DFT results

dehydrated a-SiO2 surface carrying free OH groups (1.4 per nm²) alongside strained, exposed Si atoms, C atom (in C2H3O2; bonded to 3 H and C) of reacted acetic acid (split into C2H3O2 (on Si) and H (on O)), coverage 0.69 per nm²; r²SCAN on r²SCAN+rVV10 geometries (remark: one small patch, and a learned potential made the glass; the surface is metastable, as it has a lower form; other products may be lower); initial-state Bader charge of C (no core hole): 0.02 e; QTAIM charge of C in the presence of the core hole, including the hole's charge: -1.10 e; gain in QTAIM electron population of the adsorbate due to the core hole (exaggerates the charge transfer): 0.07
a-InGaZnO (In:Ga:Zn = 1:1:4), O atom (bonded to 1 Ga and 3 Zn; 3.17 Å from the defect) at an O vacancy holding one H (charge -1; as H on metal; the missing O was bonded to 4 Zn; nearest metals Zn at 1.9 Å, Zn at 2.1 Å, Zn at 2.1 Å, Zn at 2.8 Å and Zn at 3.0 Å); HSE06 on r²SCAN geometries (remark: such values missed their lab check; a learned potential made the glass; it may ionize in a larger cell; metals trap two of the electrons, and in HSE06 such forms are almost never as stable as charge +1); ¹⁷O quadrupole coupling C_Q (eQV_zz/h): 3.12 MHz
bare TiN(100) surface, reaction [CH3O]* + Hf(NMe2)4 → NMe2* + [CH3O]Hf(NMe2)3 (Hf(NMe2)4 = tetrakis(dimethylamido)hafnium) at a full inhibitor layer of trimethoxy(propyl)silane (bound by Si(nPr)(OMe)3 → SiC5H13O2* + CH3O*; 1.7 per nm²), less one molecule per cell,, 1.78 nm² cell, gas at 10 Pa; transition-state theory on rev-vdW-DF2//r²SCAN+rVV10 (remark: not checked against measurements; from a constrained structure, not a true saddle; its electronic state is in doubt; the constraint may raise the top; the products lie above the transition state; with estimated vibrations); Arrhenius activation energy of the surface reaction starting from the adsorbed state at 250 °C: 0.44 eV; log10 of the first-order rate constant for reaction of the adsorbed species, in s⁻¹, at 250 °C: 3.6; decadic logarithm of the reaction probability per incident molecule at 250 °C: -8.0
fragmentation of surface-bound Mo(OH)Cl4 into surface-bound MoCl4 and OH on the (001) face of beta-Mo2N terminated by molybdenum and nitrogen; harmonic transition-state theory on RPBE//rev-vdW-DF2; decadic logarithm of the forward rate coefficient in s⁻¹ at 200 °C: 3.3; decadic logarithm of the forward rate coefficient in s⁻¹ at 300 °C: 5.0; decadic logarithm of the forward rate coefficient in s⁻¹ at 400 °C: 6.2; log10 of the reverse rate coefficient in s⁻¹ per surface site at 300 °C, for unit coverages of the reacting species: 3.5